[r2SCAN] C54 TiSi2 (Fddd), N migration by the interstitial mechanism, path: the lowest for long-range travel along one line (remark: a rival form or path lies close; not checked against measurements): migration volume (positive if pressure raises the barrier) = -0.3 Å3, strain derivative of the migration barrier for biaxial strain in the (001) plane (tensile positive) = -41 meV/%, strain derivative of the migration barrier for uniaxial stress along [100] (tensile strain positive) = -37 meV/%
[PBEsol on r²SCAN geometries] copper interstitial in amorphous WO3, q = +1, EF = Eg/2 above the VBM, average of the lowest-energy sites of all cells (remark: not checked against measurements; a learned potential made the glass; the glass settled further in some cells): formation energy in the Cu-rich limit (bulk Cu reference) = -1.11 eV, E_sol (ref. free Cu atom) = -5.19 eV
[optB88-vdW//rev-vdW-DF2] reaction Al(CH3CH(CH2)CH3)3* + Ni(tmeda)Cl2* → Al(CH3CH(CH2)CH3)3Cl* + Ni(tmeda)Cl* on Al/Ni-terminated NiAl(110), tmeda: tetramethylethylenediamine (remark: this method puts whole depositions too far uphill): reaction energy for separately adsorbed reactants and products = -0.98 eV
[r²SCAN ΔSCF on r²SCAN+rVV10 geometries] bare Mo(110) surface, Cl atom (bonded to 3 Mo of the surface; one of 2 alike) of the adsorbed product of the step TiCl3* → TiCl2* + Cl* (earlier: TiCl4 dissociates at its bond to Cl), areal coverage of 0.89 per square nanometer (remark: its lab check passed, but had no case like this; the product may have lower forms): chlorine 2p3/2 electron binding energy below the Fermi level after calibration against a single experimental peak = 199.36 eV
[B3LYP-D4/C-PCM] Si(SiH3)2(OH)-GeH3 + CH3C(O)OOH reaction in water (Si-Ge bond oxidation, cluster model of SiGe), 3 more waters included explicitly, 1 mol dm⁻³ etchant, oxidation proceeds stepwise (remark: this method missed its lab check; ωB97M-V's barriers for Ge and SiGe are far above those from measured etch rates): increase in Gibbs energy at 25 °C across the pair of points setting the barrier in ωB97M-V = 81.7 kJ/mol
[HSE06 ΔSCF] m-ZrO2(001) on a-SiO2, Zr atom (bonded to 7 O at 1.95 to 2.68 Å; 0.6 Å into the monoclinic ZrO2 from the interface) in a stack (remark: atoms' shifts narrowly missed their lab check; one small model of the interface): Zr 3d XPS chemical shift from the mean line in the interior of the monoclinic ZrO2 layer = 0.18 eV
[HSE06 on r²SCAN geometries] amorphous In-Ga-O with In:Ga = 2:1, In atom (bonded to 6 O; 3.97 Å from the defect) at interstitial H (charge +1; as a hydroxyl; nearest metals Ga at 2.4 Å, In at 2.7 Å, Ga at 2.8 Å, Ga at 3.0 Å and In at 3.2 Å) (remark: such values missed their lab check, which had only other elements; a learned potential made the glass): ¹¹⁵In NMR quadrupolar coupling parameter C_Q = 325 MHz
[CCSD(T)//ωB97X-D3(BJ)] gas-phase dissociative electron attachment e⁻ + TeEt2 → TeEt + C2H5⁻ (remark: not checked against measurements): reaction threshold energy from thermochemistry at 0 K = 2.38 eV
[harmonic transition-state theory on optB88-vdW//rev-vdW-DF2] the reaction Ru(CO)3* → Ru(CO)2* + CO* on Al-terminated RuAl(100) (remark: the same calculation in rev-vdW-DF2 missed its lab check on barriers): log10(kf/s⁻¹) at 200 °C = -3.4, log10(kf/s⁻¹) at 300 °C = -0.7, log10(kf/s⁻¹) at 400 °C = 1.2, 300 °C reverse rate constant per site at unit coverages, log10(k/s⁻¹) = 5.9
[ωB97M-V//ωB97X-D3(BJ)] gas-phase elimination of atomic bromine from AlBrI⁺ yielding AlI⁺ (remark: not checked against measurements): energy of dissociation at 0 K = 3.67 eV
[PBEsol] 180° domain boundary on (11-20) in wurtzite CuI, armchair IDB, -3% biaxial strain in the c-plane (remark: not checked against measurements): difference in polarization between the domains on either side of the wall = 58.6 μC/cm2
[rev-vdW-DF2] CH3C(CH2)NCHC* → CH2C(CH2)NCHC* + H* on the Si-terminated NiSi2(111) surface (remark: not checked against measurements): reaction energy for separately adsorbed reactants and products = -0.27 eV